1. SnGe3 (R3m), (11-20) surface, 4.2 Å film, hydrogen-capped: PBEsol surface energy γ relative to the bulk crystal and gas-phase H2 0.350 J/m²
2. Co4Pt6Ni2CuAu3 (P1): PBEsol electronic DOS in a window of about ±0.4 eV centered on the Fermi energy 0.961 states/eV per atom, spin polarisation in the vicinity of the Fermi level -53.02 %, highest spin moment of any atom 1.933 μB, ΔE_mix vs. C2/m Co2Pt3NiCu2 and C2/m Co2Pt3NiAu2 1.254 meV per atom
3. trigonal BaSrNiF6 (#156): PBEsol modulus of rigidity (Hill average) 32.27 GPa, VRH Young's modulus 85.61 GPa, highest phonon frequency at q = 0 for the cell used in the calculation 469.6 cm-1, highest spin moment of any atom 1.656 μB, ν_VRH 0.326, polycrystalline P-wave velocity 4.755 km/s
4. hexagonal Zr3N2S (#194), neutral S vacancy, 48-atom simulation cell: HSE03 electronic DOS in a window of about ±0.4 eV centered on the Fermi energy 0.300 states/eV per atom
5. Ag6SiSO8 (I41/amd): HSE06 (remark: doubtful: it includes the strain energy of another functional's geometry) E_form -1.03 eV/atom
6. TiSe (titanium monoselenide), (11-20)-oriented slab, thickness ~8 Å, Te replacing the outermost Se atoms: MS1 electronic DOS in a window of about ±0.2 eV centered on the Fermi energy 0.688 states/eV per atom
7. 2H-ScCuO2, vanadium substitutional on Sc, substitution level 1/8: PBEsol substitution energy E_sub 3.71 eV
8. orthorhombic CsCNSe (#62): PBEsol lowest Γ-point phonon frequency excluding acoustic modes (imaginary reported as negative) 30.97 cm-1
9. orthorhombic KSnBr3 (potassium tin tribromide) (#63), (100)-oriented surface, thickness t = 8.6 Å: HISS computed lowest direct band-gap energy E_dir 3.125 eV
10. tetragonal Cs2ZnCl5 (#123): LDA volume 27.9 Å³/atom
11. rhombohedral TiTa2Ru4Al(11-20) surface (#166), thickness t = 6.5 Å: r2SCAN average distance from each atom to its closest neighbor 2.606 angstrom, distance between the top and bottom atomic planes of the slab 4.555 angstrom, shortest interatomic distance 2.566 angstrom
12. tetragonal Y3LuCu4C4 (#121): LDA+SOC (remark: doubtful: it includes the strain energy of another functional's geometry) E_form -0.19 eV/atom
13. monoclinic Y2ZrO5 (#15), neutral interstitial Y, 32-atom simulation cell: GW (G0W0@r2SCAN) computed largest energy gap near the Fermi level 3.677 eV, computed gap between the highest occupied and lowest unoccupied levels 0.853 eV
14. orthorhombic La2Cu2O5(100) surface (#55), thickness t = 10.8 Å: PBEsol E_vac − EF 3.40 eV
15. cubic AlVO4 (aluminum vanadate) (#216): BEEF-vdW computed largest energy gap near the Fermi level 3.354 eV, computed gap between the highest occupied and lowest unoccupied levels 3.354 eV
16. B-tantalum pentoxide(001) surface, thickness t = 5.4 Å: HSEsol ionization potential 8.66 eV
17. Ti3Sn (Pm-3m), Al substituting for Sn, 1 in 8: r2SCAN electronic DOS in a window of about ±0.4 eV centered on the Fermi energy 1.326 states/eV per atom
18. MoRuGe4 (P21/m): r2SCAN electronic DOS in a window of about ±0.4 eV centered on the Fermi energy 0.378 states/eV per atom
19. cubic Mn8Co3NiAl4 (#215): PET-OMat-S (machine-learned potential) E_form -0.27 eV/atom
20. rhombohedral RhPtCu2(11-20) surface (#160), thickness t = 8.0 Å: r2SCAN E_vac − EF 4.69 eV
21. triclinic Pt8SeS7 (#1): r2SCAN volume 17.5 Å³/atom
22. HfSnPt2Se8 (C2/m), neutral Se vacancy (site 2 of 4), 24-atom cell, from the pure elements: OFR2 (remark: doubtful: it includes the strain energy of another functional's geometry) defect formation energy 1.95 eV
23. ZrTiSe4 (P2/m), Pt substituting for Ti, 1 in 4: PET-OMat-S (machine-learned potential) (remark: doubtful: it includes the strain energy of another functional's geometry) substitution energy E_sub 2.70 eV
24. gamma-TiAl (P4/mmm), Hf substituting for Ti, 1 in 16: r2SCAN unit-cell parameter a 2.826 angstrom, cell parameter along the c axis 4.062 angstrom, average distance from the dopant site to its 12 nearest neighbors 2.876 angstrom, lattice volume change on a per-atom basis 1.055 %
25. rhombohedral Ta4Nb2VC7 (#160): MS0 electronic DOS in a window of about ±0.4 eV centered on the Fermi energy 0.358 states/eV per atom
26. tetragonal Nb8Mn(100) surface (#139), thickness t = 19.3 Å: r2SCAN+rVV10 electronic DOS in a window of about ±0.2 eV centered on the Fermi energy 1.030 states/eV per atom
27. tetragonal NaGaGeO4 (#82), Cd substitutional on Ga, substitution level 1/5: PBEsol+D3(BJ) (remark: doubtful: it includes the strain energy of another functional's geometry) substitution energy E_sub 4.53 eV
28. monoclinic Hf9BiSi5 (#12), dopants on mutually distant sites: PBEsol electronic DOS in a window of about ±0.4 eV centered on the Fermi energy 0.620 states/eV per atom, binding energy Eb of the defect pair (negative for attraction) -0.145 eV
29. Tb2BiO2 (I4/mmm), (101) surface, 3.7 Å film: BEEF-vdW (remark: doubtful: it includes the strain energy of another functional's geometry) surface energy σ 0.82 J/m²
30. orthorhombic K2PtAs2 (#63): PET-OMAD-S (machine-learned potential) volume 27.1 Å³/atom
31. tetragonal La2RhNiB2N2 (#115): TM electronic DOS in a window of about ±0.4 eV centered on the Fermi energy 0.292 states/eV per atom
32. cubic KNaMnH6 (#216): PBEsol me* 2.24 m_e